Calculated properties

| Compound | Symmetry | Method | Result | lab value |
|---|---|---|---|---|
| CsBaCaH3S | P4/nmm | DFT-r2SCAN | ρ 3.46 g/cm³; energy above the lowest-energy combination of other phases 16 meV/atom; energy of cohesion 3.16 eV per atom | - |
| O6 Ti2 Zr1 | Pnma | DFT-r2SCAN | ρ 4.94 g/cm³; energy above the lowest-energy combination of other phases 2 meV/atom; energy of cohesion 7.03 eV per atom | O6 Ti2 Zr1 (srilankite, Pbcn): density = 4.77 g/cm³ |
| Zr15WO9N16 | R3 | DFT-r2SCAN | ρ 6.13 g/cm³; energy of cohesion 7.09 eV per atom | - |
| In1 N2 Ti3 | P6$_{3}$/mmc | DFT-r2SCAN | ρ 6.25 g/cm³; energy above the lowest-energy combination of other phases 19 meV/atom; energy of cohesion 5.78 eV per atom; N(E$_{F}$) 0.54 per eV per atom | - |